DFT results

Bi2Zr2Sc4ON [I4/mmm, tetragonal] | PET-OMat-S (machine-learned potential) | V/N 18.6 Å³/atom
MgNiP [P-6m2] | SCAN | formation energy -0.61 eV atom⁻¹
In5Al3P8 [Cm], on the lattice of In5Al3As8 | DFT-PBEsol (remark: without LO-TO splitting) | maximum zone-center phonon frequency (no LO-TO splitting) 372 cm-1
Mo2RuIr5Al4 [I4/mmm] | DFT-r2SCAN | density of states within about 0.4 eV of the Fermi energy 0.286 states/eV per atom | frequency of the highest optical mode at Γ in the computed cell 397.3 cm-1
Zn2Mg2S3Te [Amm2, orthorhombic] | DFT-PBEsol | compression modulus 57 GPa
YLaO2 [R-3m, rhombohedral] | MACE-MPA-0 (machine-learned potential) (remark: without LO-TO splitting) | maximum zone-center phonon frequency (no LO-TO splitting) 554 cm-1
Pt2Se3Te [P3m1, trigonal], -2% [1-100] uniaxial strain | HISS | theoretical band gap 0.00 eV
CdK2SiS4 [I-42m, tetragonal] | PET-OMAD-S (machine-learned potential) | V/N 23.4 Å³/atom
In2GaAl2Sb5 [R3m], at 2 GPa | DFT-r2SCAN | V/N 30.4 Å³/atom
Mo2GeSi3 [P4/mmm] | optB88-vdW | theoretical band gap 0.00 eV
YPd [Cmcm], +2.4% uniaxial strain along [010] | OFR2 (remark: doubtful) | total energy per atom referenced to zero strain 3.333 meV/atom
BAl3Sb4 [R3m] | HISS (remark: doubtful) | theoretical band gap 0.48 eV